Computed values

Calculations on the (110) Nb4 Ta3 surface (#139) (thickness t = 11.6 Å) with HSE (remark: doubtful) yield an average DOS within approximately ±0.2 eV of the Fermi level of 1.133 states/eV per atom.

Calculations on the neutral Cd vacancy (site 2 of 3) in Cd1 S2 Zn1 (#156) (36-atom simulation cell) with GGA-PBEsol (remark: doubtful) yield a total spin moment ms of the cell of 0.274 Bohr magnetons and a maximum local spin moment of 0.038 Bohr magnetons.